compound	symmetry	case	method	remark	result
alpha-Al2O3	-	magnesium atom occupying an aluminum lattice site neighboring a fluorine atom occupying an oxygen lattice site, charge +1, spin 1/2, about C1 symmetry, nucleus: O with 4 Al at 1.86 to 2.01 Å, 2.62 Å from the atom with the most spin	HSE06	HSE06, which gave the structure, may spread the hole too far	Fermi contact hyperfine coupling a_iso of ¹⁷O -1.42 MHz; uniaxial hyperfine constant b of the oxygen-17 nucleus (A∥ = a + 2b) -5.99 MHz; oxygen-17 quadrupole coupling constant (QCC) 2.27 MHz; asymmetry parameter η 0.67; Voronoi spin population of the atom 0.031 electrons; p-projected spin magnetization within the atom's PAW sphere 0.029 electrons
HfZrO4	Pc	tantalum atom occupying a hafnium lattice site neighboring a lanthanum atom occupying a hafnium lattice site, polar orthorhombic phase, Hf and Zr in alternate (001) planes, charge +1, spin 1/2, about C1 symmetry, nucleus: O with 1 O at 2.08 Å, 1 Hf at 2.10 Å, 1 Zr at 2.10 Å and 1 La at 2.32 Å, with the most spin	PBEsol on HSE06 geometries	a lower, rearranged state exists	Fermi contact hyperfine coupling a_iso of ¹⁷O -37.9 MHz; uniaxial hyperfine constant b of the oxygen-17 nucleus (A∥ = a + 2b) -69.3 MHz; oxygen-17 quadrupole coupling constant (QCC) -6.71 MHz; Voronoi spin population of the atom 0.434 electrons
monoclinic HfO2	P21/c	fluorine interstitial defect neighboring a niobium atom occupying a hafnium lattice site, charge -1, spin 1/2, about C1 symmetry, nucleus: O with 3 Hf at 2.16 to 2.28 Å and 1 Nb at 2.18 Å, 2.18 Å from the atom with the most spin	DD-PBE0 on HSE06 geometries	-	Fermi contact hyperfine coupling a_iso of ¹⁷O 0.67 MHz; uniaxial hyperfine constant b of the oxygen-17 nucleus (A∥ = a + 2b) -4.17 MHz; oxygen-17 quadrupole coupling constant (QCC) -0.97 MHz; Voronoi spin population of the atom 0.036 electrons
monoclinic ZrO2	-	vanadium atom occupying a zirconium lattice site, charge -2, spin 3/2, about C1 symmetry, nucleus: O with 3 Zr at 2.11 to 2.21 Å and 1 V at 2.21 Å, 2.21 Å from the atom with the most spin	PBEsol on HSE06 geometries	-	Fermi contact hyperfine coupling a_iso of ¹⁷O 2.02 MHz; uniaxial hyperfine constant b of the oxygen-17 nucleus (A∥ = a + 2b) 0.50 MHz; oxygen-17 quadrupole coupling constant (QCC) -1.17 MHz; Voronoi spin population of the atom 0.032 electrons